{"formula": "silver thioarsenate", "sg": "#31", "case": "Bi_Ag center (site 1 of 2), 1 in every 12 substituted", "xc": "r²SCAN", "average distance from the dopant site to its 4 nearest neighbors [Å]": 2.773, "relative change in mean atomic volume [%]": 1.094}
{"formula": "As14Be2Te19", "sg": "#1", "case": "close dopant pair", "xc": "LDA", "remark": "doubtful: it includes the strain energy of another functional's geometry", "pair association energy (negative favors association) [eV]": -0.343}
{"formula": "Mg3Ga", "sg": "#221", "case": "(111) facet, 7.5 Å slab", "xc": "PET-MAD-S 1.6 (machine-learned potential)", "E_surf [J/m²]": 0.65}
{"formula": "GeSi3C3Sn", "sg": "#1", "case": "neutral Sn_i center, supercell size: 32 atoms", "xc": "HSE", "D(E) averaged from about 0.4 eV below to about 0.4 eV above E_F [states/eV per atom]": 0.091}
{"formula": "MgZrCo2", "sg": "#225", "xc": "r²SCAN", "D(E) averaged from about 0.2 eV below to about 0.2 eV above E_F [states/eV per atom]": 0.293, "avg. Fermi velocity v_F [10⁵ m/s]": 3.312}
{"formula": "Mn5FeNi4", "sg": "#83", "case": "neutral Fe_Mn center (8-fold site), supercell size: 30 atoms", "xc": "r²SCAN+rVV10", "remark": "doubtful: the cells may differ in a second way, such as a distortion that only some of them made, so their differences needn't come from the stated change", "D(E) averaged from about 0.4 eV below to about 0.4 eV above E_F [states/eV per atom]": 0.478, "spin polarization P close to the Fermi level [%]": -32.87}
{"formula": "B20 cobalt monosilicide", "case": "Hf_Co center, 1 in every 16 substituted", "xc": "PET-OMat-S (machine-learned potential)", "energy of substitution [eV]": 2.88}
{"formula": "Ba3Mg2Zn", "sg": "P4/mmm", "case": "neutral Zn interstitial, 24-atom cell", "xc": "r²SCAN", "D(E) averaged from about 0.4 eV below to about 0.4 eV above E_F [states/eV per atom]": 0.844}
{"formula": "AgCuAl6", "sg": "#225", "case": "Co_Cu center, 1 in every 4 substituted", "xc": "r²SCAN", "D(E) averaged from about 0.4 eV below to about 0.4 eV above E_F [states/eV per atom]": 0.394}
{"formula": "Y5InAl2", "sg": "Fmmm", "case": "neutral In-on-Al antisite, 32-atom cell", "xc": "r²SCAN+SOC", "D(E) averaged from about 0.4 eV below to about 0.4 eV above E_F [states/eV per atom]": 0.904}
{"formula": "LaCoPdSb2", "sg": "P4/nmm", "case": "(110) surface, 6.8 Å film", "xc": "HSE", "D(E) averaged from about 0.2 eV below to about 0.2 eV above E_F [states/eV per atom]": 0.466}
{"formula": "La2Pd3Zn6", "sg": "#157", "xc": "HSE", "D(E) averaged from about 0.4 eV below to about 0.4 eV above E_F [states/eV per atom]": 0.421}
{"formula": "manganese selenide", "sg": "#129", "xc": "r²SCAN+rVV10", "largest local magnetic moment (spin contribution) [μB]": 4.212}
{"formula": "AgCuAl2Te4", "sg": "#121", "case": "Ge_Al center, 1 in every 8 substituted", "xc": "GGA-PBEsol", "calculated energy of the lowest unoccupied state relative to the highest occupied state [eV]": 0.000}
{"formula": "Mn5Si3-type Y5Si3", "case": "Hf_Y center (8-fold site), 1 in every 20 substituted", "xc": "PET-OMAD-S (machine-learned potential)", "energy of substitution [eV]": 0.31}
{"formula": "CoCu6Al", "sg": "#166", "case": "(11-20) facet, 4.0 Å slab", "xc": "SevenNet-l3i5 (machine-learned potential)", "E_surf [J/m²]": 1.46}
{"formula": "L12 PtNi3", "sg": "Pm-3m", "case": "Na substituting for Ni, 1 in 24", "xc": "SevenNet-l3i5 (machine-learned potential)", "energy of substitution [eV]": 1.22}
{"formula": "HgAl2Po4", "sg": "#82", "case": "Te_Po center, 1 in every 20 substituted", "xc": "GGA-PBEsol", "energy of substitution [eV]": -0.36}
{"formula": "Ti4CoZn3", "sg": "#123", "case": "neutral Co_Zn center (next to 8 Ti and 6 Zn), vs. pure elements, 32 atoms/cell", "xc": "r²SCAN", "remark": "doubtful: the cells may be in different spin or electronic states, so their differences needn't come from the stated change", "formation energy E_f [eV]": -1.55}
{"formula": "Pt3Pd5", "sg": "#166", "case": "Au_Pd center (site 3 of 3), 1 in every 20 substituted", "xc": "PBEsol+DMFT", "maximum PM-phase persistent d-shell moment [μB]": 0.106, "largest unscreened (instantaneous) d-shell local moment [μB]": 0.743}
{"formula": "Sr2CN2F2", "sg": "#164", "case": "(11-20) facet, 10.0 Å slab", "xc": "optB88-vdW", "remark": "doubtful: it includes the strain energy of another functional's geometry", "E_surf [J/m²]": 0.75}
{"formula": "NbMoS2Se2", "sg": "#6", "case": "P_Se center (site 4 of 4), 1 in every 8 substituted", "xc": "r²SCAN+D3(BJ)", "lattice parameter a [Å]": 5.743, "unit-cell parameter b [Å]": 3.302, "c lattice constant [Å]": 12.58, "average distance from the dopant site to its 3 nearest neighbors [Å]": 2.434, "relative change in mean atomic volume [%]": -0.649}
{"formula": "SrPd2Si2", "case": "(100) film, about 8 Å thick", "xc": "TM", "D(E) averaged from about 0.2 eV below to about 0.2 eV above E_F [states/eV per atom]": 0.601}
{"formula": "Mn2CoGe", "sg": "#216", "case": "Pd_Co center, 1 in every 8 substituted", "xc": "r²SCAN", "remark": "doubtful: the cells may be in different spin or electronic states, so their differences needn't come from the stated change", "energy of substitution [eV]": -1.26}